Calculations on a Cr-on-Hf substitution (CrHf) in monoclinic HfO<sub>2</sub> (charge +1, spin 1/2, about C1 symmetry, nucleus: Hf with 7 O at 2.05 to 2.28 Å, 3.32 Å from the atom with the most spin) with DD-PBE0 on HSE06 geometries (remark: hardly checked against measurements for such a metal; the isotropic part lacks core polarization) yield a ¹⁷⁷Hf isotropic hyperfine parameter a<sub>iso</sub> of 13.2 MHz and an axial part (A∥ − A<sub>iso</sub>)/2 of the ¹⁷⁷Hf hyperfine tensor of 0.88 MHz.